When the band of the O-H stretch of weakly hydrogen-bonded OH bonded to Hf and Si (one mode per cell) at the reacting site before the step O-H* + (O)2HfCl2* → (O)3HfCl* + HCl (earlier: HfCl4 binds at O-H and loses Cl as HCl, then the grafted group loses Cl as HCl to another O-H) on amorphous SiO2 with 4.1 OH per nm² (1.5 nm² cell) is calculated with rev-vdW-DF2 (remark: one small patch, and a learned potential made the glass), the mean length of the stretching bonds is 0.983 Å.